Calculated properties

r2SCAN meta-GGA run on amorphous In-Ga-Zn-O (In:Ga:Zn = 3:1:1), O atom (bonded to 2 In and 1 Ga; to 3 In and 1 Ga without the defect; 3.05 Å from the defect) at an O vacancy holding one H (charge +1; as H on metal; the missing O was bonded to 1 In and 2 Ga; nearest metals Ga at 1.9 Å, Ga at 2.2 Å, In at 2.8 Å, In at 3.4 Å and In at 3.5 Å) (remark: not checked against measurements; a learned potential made the glass; without the cell's charged background, about 0.2 eV higher per unit of positive charge; with the core hole its sign may differ) finished: initial-state O 1s core-level shift (CLS) from the mean O binding energy in the defect-free film = -0.10 eV, O 1s binding energy shift in the initial-state approximation, relative to the same atom without the defect = 0.17 eV
r2SCAN molecular dynamics run on β-Si3N4(0001) with 6.0 F per nm² and 6.0 NH per nm², one impact of a neutral 25 eV Ar atom, polar angle 0°, aim 0.1 Å from highest Si, trajectory clearing F at 1.1 Å above the top by 0.93 Å and Si at 0.1 Å below the top by 0.10 Å, T_slab = 0 K, depth origin at the host's highest atom, positive downward (remark: one trajectory, not a mean) finished: kinetic energy of the projectile at t = 42.8 fs = 1.52 eV, kinetic energy of the projectile at t = 66.8 fs = 1.94 eV, kinetic energy of the projectile at t = 84.8 fs = 2.62 eV, kinetic energy of the projectile at t = 101.3 fs = 2.83 eV, kinetic energy of the projectile at t = 117.8 fs = 2.85 eV, kinetic energy of the projectile at t = 134.3 fs = 2.83 eV
HSE06 on r2SCAN geometries run on InGaZnO4 in a low-density amorphous state at 5.24 g/cm³, Ga atom (bonded to 4 O; 2.53 Å from the defect) at an O vacancy (charge +2; the missing O was bonded to 1 In, 1 Ga and 1 Zn; nearest metals Zn at 1.8 Å, In at 2.3 Å, Ga at 2.5 Å, Ga at 3.5 Å and In at 4.0 Å) (remark: such values missed their lab check; a learned potential made the glass; includes a lasting rearrangement of the glass) finished: NQCC C_Q for Ga-71 = -19.4 MHz
HSE06 hybrid DFT run on Si, Te–Bi defect pair (Te_Si–Bi_Si), M_tot = 0 μ_B at q = +1, M_tot = 1 μ_B at q = 0 (remark: it has rearranged away from the named sites; depends on the cell's size; such values missed their lab check) finished: Franck–Condon shift dFC in charge state +1, from the geometry of charge state 0 = 0.04 eV, Huang–Rhys S of the final charge state +1 after a vertical transition at the geometry of charge state 0 = 1.6, effective phonon energy ħΩ in charge state +1, along the +1/0 configuration coordinate = 23 meV, Franck–Condon shift dFC in charge state 0, from the geometry of charge state +1 = 0.03 eV, Huang–Rhys S of the final charge state 0 after a vertical transition at the geometry of charge state +1 = 1.5, effective phonon energy ħΩ in charge state 0, along the +1/0 configuration coordinate = 21 meV
PBEsol on rescaled r2SCAN geometries run on W2N [I41/amd, #141], isolated [100] wire in vacuum, 0.93 nm in diameter,, 24 atoms/cell, cell formula W16N8, 300 K, I ∥ wire axis (remark: not checked against measurements) finished: G_ball (ΔEF = -0.2 eV) = 4.89 G₀, G_ball (ΔEF = -0.1 eV) = 4.08 G₀, G_ball (ΔEF = +0.1 eV) = 5.06 G₀, G_ball (ΔEF = +0.2 eV) = 5.26 G₀
HSE06 hybrid DFT run on m-HfO2, Mg–C defect pair (Mg_Hf–C_O), charge +1, spin 1/2, on the O site with 3 Hf at a mean 2.08 Å, about C1 symmetry, nucleus: Hf with 6 O at 2.03 to 2.23 Å and 1 C at 2.40 Å, 2.4 Å from the atom with the most spin finished: net spin within the atom's Voronoi cell = 0.044 electrons, s-orbital spin population in the atom's PAW sphere = 0.002 electrons, local p-channel spin population (PAW-sphere projection) = 0.003 electrons, d-projected spin magnetization within the atom's PAW sphere = 0.034 electrons
r2SCAN+rVV10 run on isolated Pd adatom on Ti(0001) at an A step (square microfacet) (remark: this method missed its lab check on metal adatoms) finished: E_ads(step foot) relative to the gas-phase atom (negative = exothermic) = -5.709 eV
ωB97M-V//r2SCAN+rVV10 run on β-ZrF4(100) carrying one extra ZrF4 formula unit, reaction ZrBr2* + 2 F* → ZrF2Br2(g) at the added Zr atom (originally bonded to 6 F), lateral cell area of 1.54 nm² (remark: not checked against measurements) finished: energy change on desorption of the etch product = 1.94 eV
LAK on r2SCAN geometries run on amorphous Ga-Zn oxide (Ga:Zn = 1:1), Ga atom (neighbours O at 1.83, 1.84 and 1.85 Å; H at 1.66 Å; nearest metal Ga at 3.05 Å; 1.66 Å from the defect) at an O vacancy holding one H (charge 0; as H on metal; the missing O was bonded to 3 Ga; nearest metals Ga at 1.6 Å, Ga at 2.0 Å, Ga at 2.1 Å, Zn at 3.2 Å and Zn at 3.3 Å) (remark: not checked against measurements; a learned potential made the glass; it may ionize in a larger cell; the isotropic part lacks core polarization; this form is never the stable one in HSE06) finished: isotropic hyperfine parameter for ⁶⁹Ga = 600 MHz, principal ⁶⁹Ga hyperfine coupling constant of smallest magnitude = 564 MHz, intermediate-magnitude principal value of the ⁶⁹Ga hyperfine tensor = 566 MHz, ⁶⁹Ga hyperfine coupling Azz (largest-magnitude principal value) = 671 MHz
DD-PBE0 on HSE06 geometries run on zinc-blende Si0.5Ge0.5, Si-site Au (Au_Si), ordered alloy, charge state 0, S = 1/2, approximately Cs symmetry (remark: not the lowest state that a search found; the ground state is unsure; sensitive to the k-mesh) finished: total spin population on the Au atoms = 0.15 electrons, total spin population on the Ge atoms = 0.55 electrons, total spin population on the Si atoms = 0.30 electrons
PBEsol on HSE06 geometries run on m-ZrO2, Zr-site Au (Au_Zr), charge 0, spin 1/2, about C1 symmetry, nucleus: Zr with 7 O at 2.06 to 2.25 Å, 4.77 Å from the atom with the most spin (remark: this charge is never the stable one) finished: quadrupolar coupling constant of ⁹¹Zr = -31.9 MHz, net spin within the atom's Voronoi cell = 0.002 electrons
HSE06 hybrid DFT run on Ga-on-As substitution close to the interface of a pseudomorphic In0.5Ga0.5As layer on InP(001), in the In0.5Ga0.5As, 3.8 Å away from interface 1, site bonded to 2 gallium and 2 indium atoms (remark: one site in one model) finished: net spin magnetic moment in charge state -1 = 1 Bohr magnetons, minimum bond length at the Ga atom (Ga–Ga bond), charge state -1 = 2.409 Å, IAO charge of the Ga atom, charge state -1 = -0.33 e, largest atomic Hirshfeld spin population, on Ga, charge state -1 = 0.23 Bohr magnetons
HISS run on interfacial N dangling bond backed by two Si and one Ga, with H added, in Si3N4 on the polar faces of Al0.25Ga0.75N, 1.4 Å into a-Si3N4 from interface 1, where Si3N4 meets the metal-polar (0001) face of Al0.25Ga0.75N (remark: one site in one model; a metastable level in HSE06; the glass itself may hold the carrier; a lower structure may be missing; involves a charge at which the stack's own anions bond to each other; the defect moves or rebonds away from this site; the carrier is trapped on other atoms nearby; the same calculation in HSE06 missed its lab check) finished: Fermi level position above the Al0.25Ga0.75N VBM where the stable charge state changes between +2 and +1 = 0.84 eV
B3LYP-D4/C-PCM run on fourth transition state in the aqueous cleavage of the Ge-N bond of GeF3-NH2 (a cluster model of the oxidised surface of a nitride of Ge) by acid hydrolysis with H3O⁺, 3 further explicit waters, etchant at 1 mol/L, associative path; at this point: Ge-N breaks and 2 H transfers finished: length of the Ge–N bond to the leaving group = 2.884 Å, modulus of the imaginary frequency ωi = 201 cm⁻¹
HSE06 hybrid DFT run on arsenic on the gallium site near the HfO2/GaAs(110) interface, GaAs side of interface 2 (lower (110) face, against HfO2), 1.1 Å deep, coordinated by 3 As + 1 O (remark: one site in one model; a metastable level; includes a wider rearrangement of the stack; the defect moves or rebonds away from this site; not converged with the cell's size; this method missed its lab check; includes rebonding) finished: vertical trap level above EV of GaAs, charge state -1 → -2 = 1.70 eV, lattice relaxation energy following the vertical -1 → -2 transition = 1.09 eV, ΔQ (-1/-2) = 9.0 amu^½ Å
RPBE-D3//r2SCAN+rVV10 run on InMe3 adsorbed on GaN(0001), with three F for every four top Ga atoms, coverage 0.95 per nm², reacted: split into InC2H6 (on F and Ga) and CH3 (on Ga), 1 In-C bond opened (remark: not checked against measurements; the slab has an unscreened polarization field) finished: reactive adsorption energy relative to the gas-phase molecule (negative = exothermic) = -3.24 eV
r2SCAN meta-GGA run on amorphous In-Ga-Zn-O (In:Ga:Zn = 4:1:1), In atom (with a share of the trapped electrons; neighbours O at 2.10, 2.14 and 2.41 Å; nearest metal Zn at 2.80 Å; 1.52 Å from the defect) at an O vacancy (charge 0; the missing O was bonded to 3 In and 2 Zn; nearest metals In at 1.5 Å, In at 2.3 Å, In at 2.4 Å, Zn at 2.4 Å and Zn at 2.5 Å) (remark: a learned potential made the glass) finished: Δns in the atomic sphere relative to the same atom without the defect = 0.24
r2SCAN on PBEsol geometries run on Ru [P63/mmc], randomly placed I atoms on Ru sites, 3.1 per 100 lattice sites finished: N(EF) = 0.79 states/(eV atom)
HSE06 hybrid DFT run on O vacancy near the interface of orthorhombic HfO2(100) on amorphous Al2O3, 0.1 Å from interface 2 on the o-HfO2 side, site with 1 Al and 2 Hf neighbours (remark: one site in one model) finished: net spin magnetic moment in charge state -2 = 0.00 Bohr magnetons, smallest Al-Hf spacing across the vacancy for defect charge -2 = 3.06 Å
LDA on r2SCAN+rVV10 geometries run on unsupported (0001) nanosheet of 7 cation layers taken from the wurtzite polymorph of ZnO (P6_3mc), 2×2 cell, with 2 × (OH⁻ added on the positive face and H⁺ added on the negative face), doped with 2 N for O and 1 O vacancy per 36 Å² cell, dopants in the middle layers (remark: not checked against measurements; unsure, as the film's gap is nearly or fully closed in r2SCAN+rVV10; sensitive to the arrangement of H; its sign can depend on which middle layer the dopants took) finished: vacuum-level offset of the doped film minus that of the undoped film (positively polarized surface relative to negatively polarized surface) = 0.06 eV
PBE0-D3(BJ)/SMD//B3LYP-D4 run on aqueous-phase Sn–O bond scission in the SnO2 cluster model Sn(OH)3-OSn(OH)3 by HO2⁻ without O–O cleavage in the anion, pathway with the entering group first bound to the metal, at 1 M etchant with 3 more explicit waters (remark: this method missed its lab check; includes the metal's uptake of water; the metal may hold too few waters; forms with a further bridge, which can be much lower, were left out) finished: complexation free energy at 25 °C (reactant complex minus separated reactants) = -110.0 kJ mol⁻¹, free energy of the Sn–O bond-forming transition state TS1 relative to the isolated reactants at 25 °C = -100.5 kJ mol⁻¹, G_rel of the 1st intermediate (intact bond, new metal-bound group other than H2O, T = 25 °C, referenced to separated reactants) = -126.0 kJ mol⁻¹
r2SCAN meta-GGA run on amorphous oxide of In and Zn in the atomic ratio 1:1, In atom (bonded to 6 O and 1 H; to 6 O without the defect; 2.04 Å from the defect) at interstitial H (charge -1; as H on metal; nearest metals Zn at 1.6 Å, In at 2.0 Å, In at 2.7 Å, Zn at 2.7 Å and Zn at 2.8 Å) (remark: not checked against measurements; a learned potential made the glass; usually not the lowest form at this charge; includes a lasting rearrangement of the glass; without the cell's charged background, about 0.2 eV higher per unit of positive charge; with the core hole its sign may differ) finished: initial-state In 1s core-level shift (CLS) from the mean In binding energy in the defect-free film = 0.15 eV, In 1s binding energy shift in the initial-state approximation, relative to the same atom without the defect = 0.58 eV
HSE06 on r2SCAN geometries run on amorphous In-Ga-Zn-O (In:Ga:Zn = 1:3:6), O atom (bonded to 1 In, 2 Ga and 1 Zn; 3.91 Å from the defect) at interstitial H (charge +1; as a hydroxyl; nearest metals Ga at 2.2 Å, Zn at 2.3 Å, Zn at 2.3 Å, Zn at 2.7 Å and Zn at 2.8 Å) (remark: such values missed their lab check; a learned potential made the glass; includes a lasting rearrangement of the glass) finished: ¹⁷O C_Q = 3.07 MHz
RPBE run on B at the Σ11 (332)[1-10] symmetric tilt grain boundary in bcc W, one solute atom per 0.94 nm² (remark: only its sign in r2SCAN was checked against measurements) finished: solute-induced change in the work of separation per solute atom in the Rice-Wang model, lowest-energy site on either fracture surface (negative = embrittling) = 0.47 eV
r2SCAN meta-GGA run on amorphous oxide of In and Zn in the atomic ratio 5:1, O atom (bonded to 4 In at 2.11 to 2.46 Å), pristine, quenched model 4 (remark: such values missed their lab check; a learned potential made the glass) finished: ¹⁷O C_Q = 3.41 MHz, electric field gradient asymmetry parameter = 0.38
HISS run on 4H-SiC, Al–Al defect pair (Al_Si–Al_Si), Si_k–Si_k site pair, M(q = 0) = 2 μ_B, M(q = -1) = 1 μ_B, with the q = -1 state metastable (remark: the spin is unsure; such values missed their lab check) finished: vertical photoluminescence energy for electron capture at charge 0 = 3.18 eV, vertical absorption energy for exciting a valence band electron to the defect at charge 0 = 0.50 eV
HISS run on Si vacancy near the interface of a SiO2 layer on 4H-SiC(11-20), in 4H-SiC at 0.7 Å from interface 2, a (3C, 1O)-coordinated site (remark: one site in one model; the defect moves or rebonds away from this site; includes a wider rearrangement of the stack; its rebonding leaves an atom further out short of a bond; not converged with the cell's size; a broken-symmetry spin state; the same calculation in HSE06 missed its lab check) finished: spacing of the (q/q−1) and (q+1/q) charge transition levels, U_eff = ε(q/q−1) − ε(q+1/q), at q = +1 = 1.77 eV
ωB97M-V/C-PCM//B3LYP-D4 run on aqueous cleavage of the Si-Si bond of Si(OH)F-Si on an edge of a ten-atom cage cut from silicon and capped with H, as on a (100) face (a cluster model of silicon) by acid hydrolysis with H3O⁺, 3 further explicit waters, etchant at 1 mol/L, a second alternative to the lowest path found, direct path with no adduct (remark: this method missed its lab check; probably too high, as the hydronium must stay beside the bond) finished: effective activation Gibbs energy at 25 °C (maximum rise above the lowest preceding minimum, reactants included) = 153.3 kJ mol⁻¹
r2SCAN+rVV10 run on initially unpassivated TiN(100) with iodine adsorbed to an areal density of 2.8 atoms/nm², lateral cell area of 0.71 nm² (remark: from a provisional projection) finished: mean ICOHP of the intact Ti–N back bonds before modification, for surface Ti bonded to 1 I of the added atoms = -3.52 eV, back-bond strength as mean ICOHP after modification, intact Ti–N bonds of surface Ti bonded to 1 added I = -3.09 eV
a collision-limit estimate on ωB97M-V//PBE0-D3(BJ) run on gas-phase reaction Ni(CO)3(NCMe) → Ni(CO)2(NCMe) + CO, NCMe: acetonitrile (remark: not checked against measurements; unsure, as CCSD(T) disagrees) finished: log10 of an upper bound on the high-pressure rate constant in s⁻¹ at 200 °C = 8.3
RPBE//rev-vdW-DF2 run on MoCl4* on NH-precovered Mo(321), 12.6 NH nm⁻², simulation cell of 1.11 nm² in the surface plane (remark: the same calculation in rev-vdW-DF2 missed its lab check on clean surfaces; it may split as it lands; an adsorbed state may be short-lived) finished: adsorption energy difference from the bare surface (positive if weaker) = 1.14 eV
r2SCAN ΔSCF on r2SCAN+rVV10 geometries run on adsorbate-free Ir (111) facet, C atom (in C2H6N; bonded to 3 H and N; one of 2 alike) of the adsorbed product of the step Ti(NMe2)4 → Ti(NMe2)3* + NMe2*, surface concentration Γ = 0.98 nm⁻² (remark: not checked against measurements; the product may have lower forms) finished: core-level C 1s binding-energy shift (relative to C bonded to 3 H and N in gaseous Ti(NMe2)4, a mean over 8 such atoms, after adding the adsorbate-free surface's work function) = -0.21 eV, initial-state part of the C 1s shift (relative to C bonded to 3 H and N in gaseous Ti(NMe2)4, a mean over 8 such atoms, after adding the adsorbate-free surface's work function) = 2.21 eV, final-state (screening) part of the C 1s shift (relative to C bonded to 3 H and N in gaseous Ti(NMe2)4, a mean over 8 such atoms, after adding the adsorbate-free surface's work function) = -2.42 eV